Calculated properties

With DFT (PBEsol), we obtain for CuYOS (P4/nmm) an incompressibility of 102 GPa.
Calculations on InHgCsF₆ (P312) with PET-MAD-S 1.6 (machine-learned potential) yield an incompressibility of 27 GPa.
With DFT (PBEsol), we obtain for Sc₂Ba₂Si₂O (I4/mmm) an incompressibility of 43 GPa.
With PET-OMat-S (machine-learned potential), we obtain for Zn₂CuHf (F-43m) an incompressibility of 113 GPa.
Calculations on Mg₄HgSe₂Te₃ (R3m) with SevenNet-0 (machine-learned potential) yield an incompressibility of 40 GPa.
Calculations on Li2CdSnTe4 (I-42m) with PET-OMat-S (machine-learned potential) yield an incompressibility of 25 GPa.
Calculations on Ti₂Y (R-3m) with MACE-MPA-0 (machine-learned potential) yield an incompressibility of 66 GPa.
Calculations on BiGeTe2 (R-3m) with hybrid DFT (HSE06) yield an incompressibility of 53 GPa.